Relaxed structures from a DFT study of the gas-phase silylation Sc(acac)3 + SiH4 → Sc(SiH3)(acac)2 + Hacac; Hacac: acetylacetone (enol), acac: acetylacetonate

They can include metastable forms and fragments. Learned potentials proposed many of the starting structures.

A free molecule (10 C, 17 H, 4 O, 1 Sc and 1 Si atoms, singlet), relaxed in ωB97X-D3(BJ):
33
pbc="F F F"
Sc 0.021 0.388 0.054
C 1.616 -0.243 -3.986
H 1.2 -0.348 -4.997
H 2.259 -1.106 -3.757
H 2.249 0.657 -3.94
C 0.549 -0.135 -2.929
O 0.966 -0.041 -1.726
C -0.809 -0.142 -3.288
H -1.068 -0.227 -4.343
C -1.85 -0.042 -2.348
C -3.286 -0.046 -2.801
H -3.82 -0.861 -2.289
H -3.756 0.899 -2.486
H -3.387 -0.162 -3.888
O -1.664 0.056 -1.09
C 3.246 -0.989 2.701
H 3.709 -1.703 2.003
H 3.324 -1.371 3.728
H 3.803 -0.043 2.616
C 1.821 -0.748 2.279
O 1.658 -0.331 1.084
C 0.765 -0.978 3.178
H 1.002 -1.337 4.179
C -0.583 -0.762 2.844
C -1.667 -1.019 3.857
H -2.213 -0.079 4.033
H -1.275 -1.4 4.809
H -2.387 -1.738 3.436
O -0.975 -0.348 1.702
Si 0.123 3.082 0.305
H -0.334 3.823 -0.921
H 1.489 3.645 0.577
H -0.728 3.651 1.406

The products' complex (15 C, 25 H, 6 O, 1 Sc and 1 Si atoms, singlet), relaxed in ωB97X-D3(BJ):
48
pbc="F F F"
Sc 0.705 -0.45 -0.392
C 3.018 -1.986 3.034
H 2.969 -1.023 3.566
H 4.003 -2.034 2.545
H 2.924 -2.81 3.754
C 1.947 -2.012 1.972
O 2.005 -1.08 1.106
C 0.974 -3.024 1.977
H 1.021 -3.783 2.757
C 0.004 -3.168 0.959
C -0.922 -4.361 0.977
H -0.772 -4.937 0.051
H -1.963 -4.003 0.972
H -0.759 -5.013 1.845
O -0.146 -2.36 -0.004
C -0.125 0.645 3.172
H -0.101 -0.441 3.347
H -0.433 1.176 4.082
H 0.891 0.963 2.886
C -1.021 0.937 2.004
O -0.878 0.258 0.953
C -1.992 1.981 2.066
H -2.109 2.545 2.99
C -2.743 2.35 0.97
C -3.714 3.488 1
H -3.375 4.261 0.293
H -4.701 3.138 0.662
H -3.797 3.923 2.003
O -2.68 1.761 -0.207
C 2.953 -0.495 -4.106
H 3.23 -1.559 -4.147
H 3.789 0.043 -3.632
H 2.8 -0.111 -5.123
C 1.734 -0.339 -3.235
O 1.831 -0.825 -2.057
C 0.589 0.303 -3.733
H 0.618 0.685 -4.753
C -0.61 0.44 -3.006
C -1.801 1.114 -3.638
H -2.675 0.45 -3.555
H -2.026 2.024 -3.06
H -1.631 1.379 -4.689
O -0.774 0.027 -1.814
Si 1.375 2.22 -0.2
H 1.461 2.762 1.211
H 0.286 3.102 -0.774
H -1.993 1.048 -0.194
H 2.616 2.792 -0.834
